Within DFT (PBEsol), Zr2AgAl [P4/mmm] (+1.5% uniaxial strain along [110]) (remark: without LO-TO splitting) is found to have a top zone-centre optical mode of 300 cm-1.

Rb2PN5 [Fmmm, no. 69] was studied in DFT (r2SCAN), where its ⟨d_NN⟩ for P equals 1.509 Å.

Within DFT (PBEsol), SnGeSi [C2/m, no. 12] (ε_biax = -0.8% in the (100) plane) is found to have a min. optical phonon freq. at Γ (imag. as negative) of 51.34 cm-1.

Within DFT (r2SCAN), Cu4LiI5 [R-3m, no. 166] is found to have a crystal density of 6.194 g/cm³, a mean nearest-neighbour distance of 2.875 Å, a length of lattice vector a of 4.079 Å, a cell length c of 49.98 Å and an average distance from the Cu site to its 6 nearest neighbors of 2.866 Å.